{"compound": "amorphous InGaZnO4 surface carrying 6.9 × 10¹⁴ OH/cm²", "system": "band of the O-H stretch of hydrogen-bonded OH bonded to In and Zn (one mode per cell), lateral cell size 1.2 nm²", "method": "DFT (PBEsol)", "remark": "one small patch, and a learned potential made the glass", "mean length of the stretching bonds [Å]": 0.986}
{"compound": "bare monoclinic HfO2(-111) substrate", "system": "ordered monolayer of the sulfonic acid C6H6O3S (R-SO3H → RSO3* + H*, R = phenyl, H* on a surface anion), surface density 2.29 molecules per nm², 1 in each cell", "method": "r²SCAN+rVV10 on rev-vdW-DF2 geometries", "remark": "this kind of calculation missed its lab check; such changes were mostly too negative", "change in work function on coating (the step in the vacuum level, with no band bending) [eV]": -0.42}
{"compound": "Hf(NH2)Cl3* → Hf(NH2)Cl2* + Cl* on Hf/N-terminated HfN(100)", "method": "RPBE//rev-vdW-DF2", "remark": "the program warned about an electronic state", "activation barrier from the adsorbed reactant [eV]": 1.12}
{"compound": "monoclinic ZrO2 (P21/c) alloyed with Y and V at 3.12% and 3.12% of the metal sites, respectively", "system": "stress-free, Zr30YVO64 SQS supercell, one configuration", "method": "DFT (PBEsol)", "remark": "not checked against measurements", "mean optical permittivity": 5.40}